Calculated properties

N12 gives ZnTlF3 [Pm-3m] an average high-frequency dielectric constant of 3.204, a zero-frequency electronic refractive index (directional average) of 1.790 and a birefringence (n_e − n_o) of 0.000. PBEsol gives monoclinic Rb2TlCO3F [P2_1/m] an average high-frequency dielectric constant of 2.988 and a zero-frequency electronic refractive index (directional average) of 1.728. r²SCAN predicts that RbAlO2 [I-42d] has an average high-frequency dielectric constant of 2.708, a zero-frequency electronic refractive index (directional average) of 1.646 and a birefringence (n_e − n_o) of -0.007. EV93 gives tetragonal Sr2Li2SSeF2 [P4mm] an average high-frequency dielectric constant of 3.732, a zero-frequency electronic refractive index (directional average) of 1.932 and a birefringence (n_e − n_o) of -0.111. PBEsol gives triclinic RbCdIrBr5Cl [P1] an average high-frequency dielectric constant of 3.663 and a zero-frequency electronic refractive index (directional average) of 1.914. r2SCAN+D4 predicts that triclinic Bi4O7 [P-1] (-1.5% (100) biaxial strain) has an average high-frequency dielectric constant of 6.177 and a zero-frequency electronic refractive index (directional average) of 2.485. AK13 gives KTl2TaO4 [Cm] (-1.5% biaxial strain in the (001) plane) an average high-frequency dielectric constant of 3.528 and a zero-frequency electronic refractive index (directional average) of 1.878. PBEsol predicts that CsK3BeBi2 [R3m] (remark: doubtful) has an average high-frequency dielectric constant of 5.695 and a zero-frequency electronic refractive index (directional average) of 2.386. PBEsol predicts that LuZnPO [R-3m] (on the lattice of LaZnPO) (remark: doubtful) has an average high-frequency dielectric constant of 9.163 and a zero-frequency electronic refractive index (directional average) of 3.027. PBEsol predicts that Ba4Te3O [Pm-3m] (remark: doubtful) has an average high-frequency dielectric constant of 6.201 and a zero-frequency electronic refractive index (directional average) of 2.490. LDA predicts that Ba3CaSe4 [Cmmm] has an average high-frequency dielectric constant of 5.808 and a zero-frequency electronic refractive index (directional average) of 2.410. r²SCAN gives BaWSe4 [I41/amd] (+2% biaxial strain in the (001) plane, other dimensions held) an average high-frequency dielectric constant of 4.752 and a zero-frequency electronic refractive index (directional average) of 2.180.